CoNi<sub>7</sub>Si<sub>4</sub> in P-3m1, trigonal (at 5 GPa) was studied in GGA-PBE, where its mean atomic volume equals 10.7 Å³ per atom.